crystal	symmetry	system	method	result
GaBiSe2Te	P3m1, trigonal	-	r2SCAN+D3(BJ)	atomic volume 26.9 Å³ per atom
LaCdPS	R-3m, rhombohedral	shear strain of +3.6% between the [0001] and [1-100] directions	r2SCAN	harmonic average of the effective mass of holes over crystal directions 0.810 m₀; E_strain 3.188 meV per atom; σ_shear 1.137 GPa
ZnAg7	Fm-3m, cubic	-	SevenNet-0 (machine-learned potential)	Hill shear modulus 14.49 GPa; VRH Young's modulus 41.20 GPa; elastic stiffness constant C11 100.1 GPa; elastic stiffness constant C12 80.95 GPa; elastic stiffness constant C44 19.11 GPa; ν (Hill average) 0.421
ZrGaZn2	I4/mmm, tetragonal	-	PET-OMAD-S (machine-learned potential)	formation enthalpy -0.25 eV per atom